Calculated properties

2H-MoTe2 (P63/mmc) with Ti on 4.17% of the Mo sites (5.4×10²⁰ cm⁻³), bulk layered crystal, periodic array of neutral dopants, at the undoped r2SCAN+rVV10 lattice, site symmetry mm2 / r²SCAN+rVV10 (remark: not checked against measurements; another form is close in energy, and other methods may prefer it) / average linear lattice expansion if the cell were free to relax 0.083 % / Δc/c upon cell relaxation -0.262 % / relative change in lattice parameter perpendicular to c at zero stress 0.255 % / lattice strain Δa/a_0 normalised by the number of dopant atoms per unit volume 1.53 Å^3 / calculated energy gap change attributable purely to doping-induced lattice strain -0.020 eV
trigonal Te, Pd at an interstitial site / hybrid DFT (HSE06) / shortest Pd–Te bond length, q = +2 2.54 Å / shortest Pd–Te bond length, q = 0 2.66 Å
thermal ALD of MoSi2 on Si-terminated hexagonal MoSi2(10-11) by sequential exposure to MoF6, Si2Cl6 and H2, doses: 10 Pa for 2 s then 100 Pa for 10 s then 100 Pa for 10 s, with 5 s purges / a mean-field microkinetic model on rev-vdW-DF2 (worse than guessing on published processes) (remark: this model missed its lab check; saturation is unsure, as dense layers rebuild the surface; no growth of MoSi2; that may be false, as this functional puts deposition too far uphill) / net Mo gain per ALD cycle at a substrate temperature of 100 °C 0.00 atoms/nm² / net Si gain per ALD cycle at a substrate temperature of 100 °C 0.00 atoms/nm² / net Mo gain per ALD cycle at a substrate temperature of 200 °C 0.00 atoms/nm² / net Si gain per ALD cycle at a substrate temperature of 200 °C -0.015 atoms/nm² / net Mo gain per ALD cycle at a substrate temperature of 300 °C 0.062 atoms/nm² / net Si gain per ALD cycle at a substrate temperature of 300 °C 0.00 atoms/nm²
first transition state in the aqueous cleavage of the Si-Si bond of SiF3-Si(SiH3)(GeH3)2 (a cluster model of SiGe) by water, 3 further explicit waters, in pure water, associative path; at this point: Si-O forms and H transfer / B3LYP-D4/C-PCM / Si(central)–Si(leaving) bond length 2.340 Å / modulus of the imaginary frequency ω_i 208 cm⁻¹ / length of the partially formed Si-O bond 2.263 Å / ∠(incoming group···central atom–leaving group) 177 degrees